DFT results

CsScSSe [R3m] / PET-OMAD-S (machine-learned potential) / G_VRH 26.48 GPa / Young's modulus (Voigt–Reuss–Hill average) 66.49 GPa / c11 76.04 GPa / c12 27.85 GPa / c13 24.63 GPa / c33 104.2 GPa